Simulation summary

| Compound | Space group | Case | Theory | Remark | A$_{iso}$(²⁹Si) [MHz] | ²⁹Si anisotropic hyperfine parameter b (with A∥ = a + 2b) [MHz] |
|---|---|---|---|---|---|---|
| 4H-silicon carbide | - | Ga$_{Si}$–O$_{C}$, 4H polytype, charge 0, spin 1/2, on the hexagonal site of Si and the quasi-cubic site of C, about C1 symmetry, nucleus: Si with 4 C at 1.84 to 1.89 Å, 3.15 Å from the atom with the most spin | PBEsol on HSE06 geometries | the isotropic part lacks core polarization | -75.0 | -1.32 |
| diamond cubic silicon | Fd$\bar{3}$m, cubic | In$_{Si}$–Pt$_{Si}$, charge 0, spin 1/2, about Cs symmetry, nucleus: Si with 4 Si at 2.36 Å, 7.85 Å from the atom with the most spin, mean of 2 alike | PBEsol on HSE06 geometries | the isotropic part lacks core polarization | -12.0 | -2.22 |